With DFT-HSE06, we obtain for spinel zinc manganite (remark: the highest polar mode's) a transverse optical phonon frequency at the Γ point of 624 1/cm.
With DFT-r2SCAN, we obtain for zircon-type neodymium vanadate (remark: the highest polar mode's) a transverse optical phonon frequency at the Γ point of 813 1/cm.
Calculations on orthoferrite YFeO₃ with RPBE (remark: the highest polar mode's) yield a transverse optical phonon frequency at the Γ point of 499 1/cm.
In the lab, GaN (F-43m) shows a zone-centre TO phonon of 555 cm⁻¹ (zincblende, 298 K, Raman). Calculations on zincblende gallium nitride with PET-OMAD, harmonic, on a structure that the potential relaxed and DFT didn't yield a transverse optical phonon frequency at the Γ point of 531 1/cm.
When AgBr (Fm-3m) is measured, the zone-centre TO phonon is 79.6 cm⁻¹ (table mostly at 300 K). With r2SCAN+D3, we obtain for rocksalt silver bromide a transverse optical phonon frequency at the Γ point of 90.3 1/cm.